Simulation summary

Q: What does DFT-r2SCAN give for a self-trapped hole in Ba3ZnNb2O9 (P-3m1)?
A: The trapping energy is 0.48 eV, the level above valence band is 1.72 eV, the distortion energy is 1.24 eV and the hopping barrier is 0.18 eV.

Q: What does r2SCAN+U+rVV10 give for monoclinic KMo2O2Cl7 (001) (C2/c) (outermost layer Cl, subsurface Cl, from the bulk band edges)?
A: The electron affinity is 5.14 eV.